Simulation summary

## interstitial O in a-InGaZnO$_4$ at a reduced density of 4.75 g/cm³, at a site where it rests at charge 0 as a peroxide ion, with O bonded to Zn at 1.96 Å, Ga at 2.13 Å, and O bonded to Zn at 2.02 Å, In at 2.16 Å
HISS results
remark: a learned potential made the glass; not checked against measurements, and a related check on crystals missed; a single hole may be bound too weakly; one site in one model; a lower form of another sort isn't counted
double acceptor level (−1/−2) below E$_c$: 1.90 eV
double acceptor level (−1/−2) above E$_v$: 1.69 eV

## HfO2 in Pca21, F on O's site next to Sr on Hf's site, charge 0, spin 1/2, on the O site with 3 Hf at a mean 2.10 Å, about C1 symmetry, nucleus: F with 2 Hf at 2.09 to 2.18 Å and 1 Sr at 2.44 Å, part of the defect, 3.4 Å from the atom with the most spin
hybrid DFT (HSE06) results
remark: this charge is never the stable one; the electron may be partly the host's own
net unpaired spin inside the atomic Voronoi polyhedron: 0.000 electrons

## 4H-SiC in P63mc, Ti on Si's site next to interstitial C, 4H polytype, charge -2, on the Si site with 4 C at 1.88 to 1.89 Å and the C site with 4 Si at 1.88 to 1.90 Å
DFT (r2SCAN) results
Bader charge of one C atom 3.9 Å from the defect center: -2.74 e

## the gas-phase ion-pair formation e⁻ + P(NMe2) → P⁻ + NMe2⁺ (rearranged) + e⁻
r2SCAN-D4//ωB97X-D3(BJ) results
remark: not checked against measurements
thermodynamic threshold (T = 0 K): 7.89 eV

## monoclinic gallium sesquioxide, Re$_{Ga}$ defect, charge +2, spin 1, on the Ga site with 6 O at a mean 2.00 Å, about C1 symmetry
PBEsol on HSE06 geometries results
sum of Ga atomic spin populations: 0.09 electrons
sum of O atomic spin populations: 0.53 electrons
sum of Re atomic spin populations: 1.38 electrons

## titanium monosilicide in Pnma, orthorhombic, Li$_{Ti}$ defect
PBEsol on r2SCAN geometries results
remark: not checked against measurements
dissolution energy of Li with elemental bulk Li and Ti as reference states: 2.13 eV

## Au_W substitutional defect in amorphous W$_{36}$Si$_{14}$N$_{50}$, mean over sites
RPBE on r2SCAN geometries results
remark: not checked against measurements; a learned potential made the glass; only 2 sites gave a value; sites were chosen for an easy hop of the host's atom
migration barrier into a neighboring W vacancy: 0.90 eV

## HBr-covered tetragonal SrTiO$_3$(001), SrO-terminated, at 2.5 HBr per nm², starting from the bare surface, reaction HBr(g) → HBr(surface, split or whole), 1.21 nm² cell
rev-vdW-DF2//r2SCAN+rVV10 results
remark: not checked against measurements
avg. reaction energy, zero to current coverage: -2.34 eV
mean reaction energy between 0.8 nm⁻² and this coverage: -2.20 eV

## Br elimination from adsorbed SiBr$_2$CH$_3$ to adsorbed SiBrCH$_3$ on Si-terminated ZrSi$_2$(021) (lattice axes c < a < b)
rev-vdW-DF2 results
remark: the saddle has no imaginary mode on a rigid slab; further bonds break past the saddle
Si–Br distance in the transition state, breaking bond: 2.64 Å
net Bader charge of the adsorbate at the transition state: -0.61 e
zero-point energy correction to the forward activation energy: -0.03 eV

## amorphous In-Ga-Zn oxide (In:Ga:Zn = 1:4:1), O atom (bonded to 2 Ga and 1 Zn; 3.97 Å from the defect) at interstitial H (charge -1; as a hydroxyl; nearest metals Zn at 2.7 Å, In at 2.7 Å, In at 3.1 Å, Zn at 3.2 Å and Ga at 3.3 Å)
DFT (r2SCAN) results
remark: not checked against measurements; a learned potential made the glass; metals trap two of the electrons, and in HSE06 such forms are almost never as stable as charge +1; without the cell's charged background, about 0.2 eV higher per unit of positive charge; with the core hole its sign may differ
O 1s binding energy shift without final-state effects, relative to the O average in the defect-free film: 0.46 eV
initial-state ΔBE(O 1s) vs. the same atom without the defect: 0.00 eV

## rock-salt ZrN in Fm-3m, Be on Zr's site
DFT-PBEsol results
remark: not checked against measurements
minimum principal component of the elastic dipole tensor (positive = expansive): -8.5 eV
middle principal value of the elastic dipole tensor P$_{ij}$ (positive = expands the crystal): -8.5 eV
largest principal value of the elastic dipole tensor (positive for lattice expansion): -2.8 eV

## hexagonal lanthanum sesquioxide, Fe$_{La}$ defect
DD-RSH-CAM results
closest iron–oxygen distance, charge state +3: 1.89 Å
iron displacement from the lattice site in the +3 charge state: 0.63 Å
closest iron–oxygen distance, charge state +2: 1.89 Å
iron displacement from the lattice site in the +2 charge state: 0.63 Å
closest iron–oxygen distance, charge state 0: 1.89 Å
iron displacement from the lattice site in the 0 charge state: 0.75 Å

## the gas-phase reaction Ir(OAc)3 → Ir(OAc)2 + OAc
a collision-limit estimate on CCSD(T)//PBE0-D3(BJ) results
remark: not checked against measurements; the program warned about an electronic state
log10 of an upper bound on the high-pressure rate constant in s⁻¹ at 200 °C: -16.0
log10 of an upper bound on the high-pressure rate constant in s⁻¹ at 300 °C: -9.7
log10 of an upper bound on the high-pressure rate constant in s⁻¹ at 400 °C: -5.2

## amorphous indium gallium zinc oxide with an atomic ratio of In:Ga:Zn = 1:1:4, Zn atom (neighbours O at 1.93, 1.93 and 2.08 Å; nearest metal Zn at 2.64 Å; 1.68 Å from the defect) with the most spin in its sphere at an O vacancy with one H 2.3 Å away (charge 0; as H on metal; the missing O was bonded to 1 In and 3 Zn; the metals nearest to the vacant site are Zn at 1.7 Å, Zn at 1.8 Å, Zn at 1.8 Å, In at 2.3 Å and Ga at 3.6 Å)
LAK on r2SCAN geometries results
remark: not checked against measurements; a learned potential made the glass; it may ionize in a larger cell; the isotropic part lacks core polarization; this form is never the stable one in HSE06
⁶⁷Zn Fermi contact coupling constant: 213 MHz
principal value of A(⁶⁷Zn) with the smallest magnitude: 198 MHz
zinc-67 principal hyperfine parameter A of intermediate magnitude: 204 MHz
largest-magnitude principal value of the ⁶⁷Zn hyperfine tensor: 236 MHz

## Si2N2O in Cmc21, C on N's site next to P on Si's site, charge -1, spin 1/2, about C1 symmetry, nucleus: N with 2 Si at 1.72 to 1.73 Å and 1 P at 1.74 Å, 1.74 Å from the atom with the most spin
r2SCAN on HSE06 geometries results
remark: this charge is never the stable one; in a test radical the isotropic part was over 25% off the all-electron value
¹⁴N Fermi contact hyperfine constant: 26.3 MHz
¹⁴N anisotropic hyperfine constant b (A∥ = a + 2b): 1.50 MHz

## aniline adsorbed on fluorinated bixbyite Y2O3(111), with 9.3 F per nm², coverage 0.52 per nm², intact
r2SCAN+rVV10 results
remark: one of several forms of this termination
surface deformation energy: 0.14 eV
deformation energy of the adsorbate: 0.03 eV
interaction energy (E$_{int}$) of the distorted fragments, adsorbate and surface: -1.30 eV
non-local dispersion part of the adsorption energy: -0.39 eV

## gas-phase dissociative electron attachment e⁻ + SeCl(OtBu) → Se(OtBu) + Cl⁻
B2GP-PLYP-D3(BJ)//ωB97X-D3(BJ) results
remark: not checked against measurements
thermodynamic threshold (T = 0 K): -0.95 eV

## amorphous ternary oxide containing gallium and zinc in a mole ratio of 1 to 5, Zn atom (bonded to 4 O; 2.74 Å from the defect) at interstitial H (charge -1; as a hydroxyl; nearest metals Zn at 2.3 Å, Zn at 2.4 Å, Zn at 2.5 Å, Ga at 2.5 Å and Zn at 2.7 Å)
HSE06 on r2SCAN geometries results
remark: such values missed their lab check; a learned potential made the glass; metals trap two of the electrons, and in HSE06 such forms are almost never as stable as charge +1; includes a lasting rearrangement of the glass
⁶⁷Zn quadrupolar coupling constant C_Q: 16.6 MHz

## amorphous indium gallium zinc oxide with an atomic ratio of In:Ga:Zn = 2:3:1, O atom (bonded to 2 In and 1 Ga; 3.40 Å from the defect) at interstitial H (charge +1; as a hydroxyl; nearest metals Ga at 2.5 Å, Zn at 2.6 Å, Zn at 2.8 Å, In at 2.9 Å and In at 2.9 Å)
HSE06 on r2SCAN geometries results
remark: such values missed their lab check; a learned potential made the glass
¹⁷O quadrupole coupling C_Q (eQV_zz/h): 5.88 MHz

## amorphous-state ZrF$_4$, reaction Zr* + 4 F* + 4 HNMe2(g) → Zr vacancy + Zr(NMe2)4(g) + 4 HF(g) at a top Zr atom (originally bonded to 6 F), 1.39 nm² cell
HSE06-D3(BJ)//r2SCAN+rVV10 results
remark: r2SCAN+rVV10 missed its lab check on which materials etch; one site of one small amorphous model
total reaction energy per atom removed: 7.36 eV

## surface reaction SiH$_2$Cl$_2$_ad → SiHCl$_2$_ad + H_ad on Si-terminated Mo$_3$Si(110) in the presence of 7.4 coadsorbed Br per nm², 1.35 nm² cell
harmonic transition-state theory on optB88-vdW//rev-vdW-DF2 results
remark: the same calculation in rev-vdW-DF2 missed its lab check on clean surfaces' barriers; an adsorbed state may be short-lived; the saddle has no imaginary mode on a rigid slab; the layer rearranges into a higher form than its reference, and a lower one may exist
log10 k$_b$ (s⁻¹ per site, unit coverages) at 300 °C: 11.0

## gallium mononitride, F$_{i}$–Si$_{Ga}$ center, charge 0, Cs symmetry, atom: the defect's Si, with 1 F and 4 N as neighbours
DFT (r2SCAN) results
remark: further local modes may be missing
highest single-atom vibrational wavenumber with all other atoms frozen: 506 cm-1
single-atom vibrational frequency along the axis of intermediate stiffness with all other atoms frozen: 496 cm-1
Einstein-oscillator wavenumber ν̃_E for one atom vibrating along its axis of smallest force constant in an otherwise rigid lattice: 488 cm-1

## MgZn3Se4 in P-43m, Re on Mg's site, an ordered alloy
r2SCAN with HSE06 band edges results
remark: spin-orbit coupling matters here, and is left out; less sure for a partly filled d or f shell; a charge may not be stable; an unsure finite-size correction; the host's gap may be too narrow
triple donor level (+3/+2) above E$_v$: 0.29 eV
triple donor level (+3/+2) below E$_c$: 2.34 eV

## the reaction OH* → H* + O* on Si-terminated HfSi(210) (axes b < c < a)
optB88-vdW//rev-vdW-DF2 results
remark: not checked against measurements
Δ$_r$E for separately adsorbed species: -0.71 eV

## chlorine-covered silicon (110) surface, neutral N atom on Si's site, 1.25 nm² cell
HSE06-D3(BJ)//r2SCAN+rVV10 results
remark: r2SCAN+rVV10 missed its lab check; includes a rearrangement of the surface; includes the strain of a crowded layer; its electronic state is in doubt
segregation energy from the 6th to the 2nd atomic layer, negative if favorable: -0.71 eV

## the reaction Zr(CH3O)(MeCp)2(CH3)* → Zr(cyclo[C(CH2)CHCHCHCH])(CH3O)(MeCp)(CH3)* + H* on Al-terminated D023-ZrAl3(110)
RPBE//rev-vdW-DF2 results
transition-state energy relative to the gas-phase reactant: 1.97 eV

## gaseous AlF(OH), name: fluoro(hydroxo)aluminium
binary-encounter-Bethe (BEB) theory on G0W0 levels//ωB97X-D3(BJ) results
remark: not checked against measurements
electron-impact total ionization cross section (TICS) at 10 eV: 0.0971 Å²
electron-impact total ionization cross section (TICS) at 12 eV: 0.306 Å²
electron-impact total ionization cross section (TICS) at 15 eV: 0.777 Å²
electron-impact total ionization cross section (TICS) at 20 eV: 1.98 Å²
electron-impact total ionization cross section (TICS) at 30 eV: 3.77 Å²
electron-impact total ionization cross section (TICS) at 50 eV: 5.37 Å²

## clean Co(0001), surface Co atom (bonded to 9 Co, and to I of the adsorbate; 0.1 Å above the adsorbate-free surface's top heavy atom; one of 4 alike) beside intact adsorbed SiH2I2, coverage 1.19 per nm²
RPBE ΔSCF on r2SCAN+rVV10 geometries results
remark: its lab check passed, but had no case like this; at best metastable, as a reacted form is lower; about the mean of a spin-split line
Co 2p3/2 core-level shift with respect to the substrate line: -0.19 eV

## reaction CuI* + H* → Cu* + HI* on Al-terminated θ-CuAl2(001) precovered with 19.2 H per nm², 1.46 nm² cell
RPBE//rev-vdW-DF2 results
remark: the layer rearranges into a higher form than its reference, and a lower one may exist; the path's real top is probably higher; only an estimate, as no saddle converged; the clean surface's value is doubtful
E$_{TS}$(covered) − E$_{TS}$(clean), both relative to the gas phase: 0.28 eV

## bare r-TiO$_2$(110) (r = rutile), top Ti atom (originally bonded to 5 O) carrying 1 dmae (the surface has 1 H on its O atoms; dmae = 2-dimethylaminoethoxide), 1.15 nm² cell
r2SCAN+rVV10 results
remark: sensitive to the slab's thickness
QTAIM charge of the Ti atom: 2.36 e
combined Bader charge of the ligands: -0.40 e
Ti atom outward displacement: 0.42 Å
shortest titanium–surface bond length: 1.96 Å
number of bonds still linking the Ti atom to the surface: 5

## initially bare Rh(111), after adsorbing 12.1 F per nm², 0.75 nm² cell
r2SCAN+rVV10 results
remark: a rebuilt layer, which a real surface needn't reach; r2SCAN+rVV10's magnetism here may be an artefact
mean Bader charge before modification of surface Rh bonded to 1 F of the added atoms: -0.05 e
avg. Bader partial charge, surface Rh carrying 1 added F, after modification: 0.29 e
mean Rh–Rh back-bond length before modification, for back bonds that stay intact, surface Rh bonded to 1 of the added F: 2.668 Å
mean Rh–Rh back-bond length after modification, intact back bonds of surface Rh bonded to 1 added F: 2.654 Å

## α-quartz silicon(IV) oxide, V$_{Si}$–Zr$_{Si}$ center, net spin 1 μB at charge -1 and 0 μB at charge -2
DD-r2SCAN results
remark: the same atoms are lower as another defect; it has rearranged away from the named sites; such barriers missed their lab check, and real ones can be far lower
classical electron capture barrier at charge -1 from the configuration coordinate diagram: 1.00 eV
E$_b$ (Marcus), electron capture, q = -1: 0.97 eV